Simulation summary

gas-phase reaction ScBr3 → ScBr2 + Br | ωB97M-V//PBE0-D3(BJ) (remark: not checked against measurements; unsure, as CCSD(T) disagrees) | bond strength as the dissociation enthalpy at T = 298 K: 407.7 kJ/mol | Gibbs free energy of reaction at 298 K and 1 bar: 367 kJ/mol | Gibbs free energy of reaction at 500 K and 1 bar: 337 kJ/mol | Gibbs free energy of reaction at 700 K and 1 bar: 307 kJ/mol
non-crystalline Ga-Zn oxide of metal composition Ga:Zn = 5:1, Zn atom (neighbours O at 1.90, 1.96, 1.97, 2.13 and 2.29 Å; nearest metal Ga at 3.16 Å), defect-free, melt-quenched sample 2 | LAK ΔSCF on r2SCAN geometries (remark: not checked against measurements; a learned potential made the glass) | Zn 2p core-level shift (CLS) from the mean Zn binding energy in the pristine film: -0.46 eV
amorphous In-Ga-Zn oxide (In:Ga:Zn = 1:3:6), O atom (bonded to 1 In, 1 Ga and 2 Zn; 3.46 Å from the defect) at an O vacancy (charge 0; the missing O was bonded to 2 Ga and 1 Zn; nearest metals Ga at 1.3 Å, Ga at 1.7 Å, Zn at 2.3 Å, Ga at 3.1 Å and Zn at 3.1 Å) | r2SCAN meta-GGA (remark: not checked against measurements; a learned potential made the glass; with the core hole its sign may differ) | initial-state ΔBE(O 1s) vs. the O mean in the defect-free film: 0.27 eV | initial-state contribution to the O 1s binding energy shift, referenced to the same atom with no defect present: -0.10 eV
amorphous In-Ga oxide (In:Ga = 1:1), O atom (bonded to 1 In and 2 Ga; to 2 In and 2 Ga without the defect; 3.51 Å from the defect) at an O vacancy holding one H (charge +1; as H on metal; the missing O was bonded to 3 In and 1 Ga; nearest metals Ga at 1.8 Å, In at 2.3 Å, In at 2.4 Å, Ga at 3.2 Å and In at 3.3 Å) | HSE06 on r2SCAN geometries (remark: such values missed their lab check; a learned potential made the glass) | ¹⁷O QCC (C_Q): 2.97 MHz
low-density a-InGaZnO$_{4}$ (ρ = 5.24 g/cm³), O atom (bonded to 1 In, 1 Ga and 1 Zn; 2.66 Å from the defect) at interstitial H (charge -1; as a hydroxyl; nearest metals In at 2.5 Å, In at 2.7 Å, Zn at 2.8 Å, In at 2.8 Å and In at 3.1 Å) | r2SCAN meta-GGA (remark: such values missed their lab check; a learned potential made the glass; metals trap two of the electrons, and in HSE06 such forms are almost never as stable as charge +1; includes a lasting rearrangement of the glass) | ¹⁷O QCC (C_Q): 4.37 MHz | quadrupole asymmetry parameter η: 0.74
amorphous MoO3 with 4.1 OH per nm² (a model of molybdenum's native oxide) versus amorphous SiO2 with 4.1 OH per nm², initial uptake of tricarbonyl(trimethylenemethane)ruthenium after the inhibitor trimethoxy(propyl)silane (100 Pa; a full layer wherever it stays), precursor at 10 Pa | transition-state theory on rev-vdW-DF2//r2SCAN+rVV10 (no better than guessing on published processes) (remark: this method missed its lab check on sticking probabilities; first steps on ideal surfaces, not a film's selectivity; one patch of a glass that a learned potential made; the limits are for a further step that takes 1 s or no time; the reference surface relaxed to a lower form; the slab has a lower form; this approach missed its lab check on selectivity; uptake on oxidised Mo is rough) | lower-bound estimate of the decadic logarithm of the uptake-rate ratio of oxidised Mo to SiO$_{2}$ at 250 °C: -0.1 | lower-bound estimate of the decadic logarithm of the uptake-rate ratio of oxidised Mo to SiO$_{2}$ at 350 °C: -2.0 | upper limit of lg(R_Mo,ox/R_SiO$_{2}$) at T = 250 °C: 4.0 | upper limit of lg(R_Mo,ox/R_SiO$_{2}$) at T = 350 °C: 5.6
the gas-phase dissociative ionization e⁻ + AlMe2(O2CH) → AlMe(O2CH)⁺ + CH3 + 2 e⁻ | r2SCAN-D4//ωB97X-D3(BJ) (remark: not checked against measurements) | E$_{th}$ (thermochemical, 0 K): 9.87 eV
amorphous 2:1:3 indium-gallium-zinc oxide, O atom (neighbours Ga at 1.81 Å (which has 4 O), Zn at 2.03 Å (4 O), In at 2.13 Å (4 O), Zn at 2.37 Å (4 O); 3.45 Å from the defect) at an O vacancy (charge +1; the missing O was bonded to 2 In and 1 Zn; nearest metals In at 2.1 Å, In at 2.3 Å, Zn at 2.3 Å, In at 3.0 Å and In at 3.2 Å) | r2SCAN meta-GGA (remark: not checked against measurements; a learned potential made the glass; this form is never the stable one in HSE06) | A$_{iso}$(¹⁷O): -47.2 MHz | ¹⁷O hyperfine tensor eigenvalue closest to zero: -38.1 MHz | ¹⁷O HFC tensor principal value of intermediate magnitude: -38.1 MHz | ¹⁷O HFC tensor principal value of greatest magnitude: -65.6 MHz
RhSi [Pnma], aluminum replacing silicon | GGA-PBEsol (remark: not checked against measurements) | ΔE$_{f}$ relative to the most stable Al site (Rh-rich limit set by E$_{f}$ = 0 for a native defect): 0.00 eV | ΔE$_{f}$ relative to the most stable Al site (Si-rich limit set by E$_{f}$ = 0 for a native defect): 1.20 eV | E$_{f}$ − E$_{f}$,min for Al sites at mid-range chemical potentials: 0.00 eV
α-cristobalite SiO2(101) with 4.9 single silanols per nm², W atom (in C2H5F4W; bonded to 4 F and C, and to O of the surface) of the adsorbed product of the step O-WF5* + BEt3 → O-WEtF4* + BEt2F (earlier: WF6 binds at O-H and loses F as HF), coverage 0.61 per nm² | r2SCAN on r2SCAN+rVV10 geometries (remark: the product may have lower forms; less sure, as electrons probably drifted into a level that the hole pulls down) | final-state Bader charge of W, including the core-hole charge: 2.87 e | change in adsorbate Bader electron population from the ground state to the core-hole state (overestimates electron transfer): 0.36
gas-phase reaction Be(OH)2 → Be(OH) + OH | PBE0-D3(BJ) (remark: not checked against measurements) | bond strength as the dissociation enthalpy at T = 298 K: 554.3 kJ/mol | ΔS$_{rxn}$ at 298 K and 1 bar: 143 J/(mol K)
[Te(C$_{3}$H$_{2}$O$_{4}$)(OH)$_{5}$]⁻ in aqueous solution, octahedral, singlet, ligand bound by 1 carboxyl O; ligand, in any protonation state: malonate | ωB97M-V/SMD//B3LYP-D4 with no outer waters | Wiberg bond index (WBI) for Te–O(carboxyl): 0.43 | lowest Te–hydroxide bond order (Wiberg): 0.61 | largest Te–hydroxide Wiberg bond order: 0.68
amorphous 4:2:3 indium-gallium-zinc oxide, Zn atom (bonded to 5 O; to 4 O without the defect; 3.63 Å from the defect) at interstitial H (charge -1; as a hydroxyl; nearest metals Ga at 2.2 Å, Zn at 2.2 Å, Ga at 2.5 Å, Zn at 2.6 Å and In at 3.1 Å) | r2SCAN meta-GGA (remark: such values missed their lab check; a learned potential made the glass; metals trap two of the electrons, and in HSE06 such forms are almost never as stable as charge +1; includes a lasting rearrangement of the glass) | ⁶⁷Zn NMR quadrupolar coupling parameter C_Q: 24.1 MHz | quadrupole asymmetry parameter η: 0.50
complex between the products Rh(HCOO)(CO)$_{2}$ and CH$_{3}$CHCH$_{2}$ of the gas-phase Rh(CH$_{2}$CHCH$_{2}$)(CO)$_{2}$ + HCOOH protolysis, calculated as a singlet | ωB97X-D3(BJ) | hydrogen–carbon distance for the bond that the reaction forms: 1.10 Å | hydrogen-carbon bond order from Mayer analysis for the bond that the reaction forms: 0.96
CdTe [F-43m], Sb on Te's site at the perfect screw dislocation, Burgers vector 1/2⟨110⟩, line along ⟨110⟩, core structure: shuffle set, in the middle of a six-membered ring, one defect per 18.5 Å of line | HSE06 on r2SCAN geometries (remark: the same calculation in r2SCAN missed its lab check in Si; the core shifts or is rebuilt, so it depends on the defects' spacing) | E$_{b}$ to the dislocation (E$_{b}$ > 0 attractive), E$_{F}$ at midgap, q$_{core}$ = +1, q$_{bulk}$ = -1: 0.62 eV | binding energy to the dislocation in charge state +1 (positive = attractive): 1.81 eV | binding energy to the dislocation in charge state -1 (positive = attractive): 0.11 eV
the gas-phase reaction As(NEt2)3 → As(NHEt)(NEt2)2 + C2H4 | PBE0-D3(BJ) | magnitude of the imaginary vibrational frequency at the first-order saddle point: 706 cm⁻¹ | transition-state C-H bond length (bond being broken): 1.758 Å | transition-state N-C bond length (bond being broken): 1.545 Å | length of the incipient N-H bond at the first-order saddle point: 1.120 Å
single Sc atom on free-standing graphene with a divacancy whose rim is decorated with one H on each of its 4 atoms | HSE06+rVV10 on r2SCAN+rVV10 geometries (remark: the same calculation in r2SCAN+rVV10 missed its lab check) | binding energy at the most stable site, relative to the free atom (positive = bound): 2.30 eV | E$_{TS}$ − E$_{free}$ atom for penetration through the sheet: -1.23 eV | ΔE at the most stable site, relative to an adatom on the defect-free sheet: -1.10 eV | energy difference between the penetration transition state and an adatom on the pristine sheet, positive if the transition state is higher: -0.03 eV
the reaction Al(C2H5)Cl* → AlCl* + C2H5* on Al/Sc-terminated Al3Sc(111) | harmonic transition-state theory on r2SCAN+rVV10//rev-vdW-DF2 (remark: the same calculation in rev-vdW-DF2 missed its lab check on barriers) | log10 k$_{f}$(200 °C) in s⁻¹: 0.8 | log10 k$_{f}$(300 °C) in s⁻¹: 2.8 | log10 k$_{f}$(400 °C) in s⁻¹: 4.1 | log10 of the site-normalized backward rate constant in s⁻¹ at unit coverages, 300 °C: 5.0
the reaction SiClI2* → SiI2* + Cl* on Ni/Si-terminated NiSi(111) | harmonic transition-state theory on RPBE//rev-vdW-DF2 (remark: the surface itself rearranges; a bond is so stretched that an adsorbate may be little more than its pieces) | log10 of the site-normalized backward rate constant in s⁻¹ at unit coverages, 300 °C: 4.4
gaseous Ru(EtCp), name: (ethylcyclopentadienyl)ruthenium | PBE0-D3(BJ)//ωB97X-D3(BJ) (remark: not checked against measurements; a ground state's spin is unsure) | EA_ad: 0.52 eV | anion VDE: 0.50 eV
Ga-doped layered hexagonal Al$_{0.67}$Sc$_{0.33}$N (8.33% of cation sites, layers held flat), ε$_{xx}$ = ε$_{yy}$ = -3% referred to the wurtzite phase's (0001) plane, one SQS realization, Al$_{28}$Sc$_{16}$Ga$_{4}$N$_{48}$ | r2SCAN+rVV10 (remark: not checked against measurements) | energy relative to the wz film: 479.4 meV per formula unit
Si(100)-(2×1):Cl with one Cl per dimer Si atom, one impact of a neutral 50 eV Ar atom, incident at 75° from the normal, on a line that passes 1.52 Å from Cl 1.9 Å above the top and 0.90 Å from Cl 1.9 Å above the top, slab at 0 K, depths below the host's highest atom, negative above it | r2SCAN molecular dynamics (remark: one trajectory, not a mean) | ΔE$_{pot}$ at 119.5 fs: 5.88 eV | ΔE$_{pot}$ at 159.9 fs: 5.69 eV | ΔE$_{pot}$ at 411.9 fs: 2.72 eV
C49 ZrSi$_{2}$ | LAK (remark: not checked against measurements) | ballistic-limit conductance per cross-sectional area, current crossing the (001) plane: 0.373 ×10¹⁵ S/m² | ballistic-limit conductance per cross-sectional area, current crossing the (100) plane: 0.328 ×10¹⁵ S/m² | ballistic-limit conductance per cross-sectional area, current crossing the (010) plane: 0.204 ×10¹⁵ S/m² | ballistic-limit conductance per cross-sectional area, current crossing the (110) plane: 0.324 ×10¹⁵ S/m² | ballistic-limit conductance per cross-sectional area, current crossing the (101) plane: 0.343 ×10¹⁵ S/m² | ballistic-limit conductance per cross-sectional area, current crossing the (011) plane: 0.368 ×10¹⁵ S/m²
Nb$_{2}$O$_{5}$ (amorphous), one Ar atom, most favorable site in one cell, center to nearest glass atom 2.72 Å before insertion, shortest contact after insertion 2.87 Å for Ar–O | r2SCAN on r2SCAN+rVV10 geometries (remark: not checked against measurements; a learned potential made the glass) | E(host + dissolved gas) − E(host) − E(free gas): 0.36 eV